| Formula | Space group | Method | Result |
|---|---|---|---|
| W2(PO4)3 | P21/c, #14 | r2SCAN+U | electron m* at 9° relative to the a–b plane normal 25 m_e; effective electron mass at 9° to the a direction 45 m_e; electron effective mass along [010] 48 m_e |
| ordered Sb2Se2.25S0.75 | P-1, #2 | r2SCAN+rVV10 | shear modulus G 13.9 GPa; tensile modulus 35.4 GPa; Poisson ratio (ν) 0.28; density ρ 5.44 g/cm^3; bulk modulus B 23.7 GPa; universal anisotropy index A^U 2.0 |
| HfPd8Al2 | Immm, #71 | DFT-r2SCAN | real part of the dielectric function at 633 nm -1.4; imaginary relative permittivity (2nk) at 633 nm 23 |
| Ti3ZnN | Cmcm, #63 | DFT-r2SCAN | shear modulus G 106 GPa; tensile modulus 260 GPa; Poisson ratio (ν) 0.23; density ρ 5.48 g/cm^3; bulk modulus B 159 GPa; universal anisotropy index A^U 0.11 |
| Y2AgBi4 | P-4m2, #115 | r2SCAN+rVV10 | imaginary dielectric function ε_2 (interband only) at 3 eV 15; imaginary dielectric function ε_2 (interband only) at 5 eV 6.1 |
| tantalum oxide dichloride | C2/m, #12 | r2SCAN+rVV10 | nearest-neighbour bond length d(Ta–O) 1.92 angstrom; nearest-neighbour bond length d(Ta–Cl) 2.43 angstrom |
| LaAu2Al2 | P4/nmm, #129 | DFT-r2SCAN | Al 3p electron count per atom (filled states) 2.3; occupied Al 3p band centre relative to E_F -2.97 eV |
| BPBr6 | Pnma, #62 | DFT-HSE06 | calculated minimum direct band gap 3.96 eV; bandgap calculated with spin–orbit coupling (SOC) 3.89 eV |